Calculated properties

Calculations on orthorhombic InSr₃Zn in Cmcm with rev-vdW-DF2 yield a density of states within about 0.2 eV of the Fermi energy of 0.620 states/eV per atom. With LDA, we obtain for the (10-10) surface of Zr2N in P-3m1 (14.1 Å film) (remark: doubtful: it includes the strain energy of another functional's geometry) an E_surf of 2.66 J/m². With GGA-PBEsol, we obtain for a (100) film of SrPd2Sb2 (about 14 Å thick) a density of states within about 0.2 eV of the Fermi energy of 0.466 states/eV per atom. Calculations on the (11-20) surface of InGaF6 in R-3 (7.8 Å film) with PET-MAD-S 1.6 (machine-learned potential) yield an E_surf of 0.84 J/m². With r²SCAN, we obtain for Nd2CN2O2 in P-3m1 a calculated bandgap of 1.73 eV. With HSEsol, we obtain for NiBiTe in Pmn21 a density of states within about 0.2 eV of the Fermi energy of 0.487 states/eV per atom. With SG4, we obtain for a Te atom occupying a Se lattice site in tetragonal AuCo₂Se₄ in I4₁/amd (1 in 16) a density of states within about 0.4 eV of the Fermi energy of 0.456 states/eV per atom. Calculations on tetragonal Au₂Y₃Zn (110) in P4/mmm (10.1 Å film) with HSEsol yield a calculated bandgap of 0.00 eV.